We ran PBEsol on VIr$_7$ (Fm$\bar{3}$m, #225) (remark: without LO-TO splitting) and found that its highest zone-center phonon frequency is 211 cm⁻¹. We ran PBEsol on PtGe4S2Se3 (R3m) and found that its density is 6.763 g/cm³, its mean distance to the nearest neighbour is 2.655 Å, its lattice constant a is 3.848 Å, its lattice constant c is 45.18 Å and its mean distance from the Pt site to its 3 nearest neighbours is 2.518 Å.